DFT results

a Σ19(116) grain boundary in W with B in hole 2 / HSE06 (our DFT code, on a learned potential's structure, mesh ang: 32) / average segregation energy per defect: -4.10 eV / grain boundary energy per unit area: 0.87 J/m^2
B jump along Si(0)-Si(2+)-O in model A of the SiO2/Si(001) interface (entry 47, Si-Si distance 2.36 Å, Si-O-Si angle 147°) with a net charge of +1 / HSE06 hybrid DFT / defect formation energy E_form (atom referenced to its energy in c-Si, reference host in the same charge state): 1.70 eV / reaction energy of the hop: -0.700 eV / migration barrier Em: 1.46 eV
B jump around site 27 at Si(001)/SiO2 (model B, path Se→Si⁴⁺→O, Se on one O site, Si-O-Si = 153°, 144°) / r2SCAN (VASP, relaxed, repeats: 2x1x1, spin orbit: False) / reaction energy of the hop: 1.16 eV
As in a void of the film (site 1, with 4 Ti and 3 Si as neighbours) at a contact of amorphous Ti0.50Si0.50 on Si, sample 23 / r2SCAN meta-GGA / ΔV (doped − undoped): 6.45 Å³ / remaining energy difference once the dopant is removed: 0.00098 eV / absolute residual ΔV after dopant removal: 0.064 Å³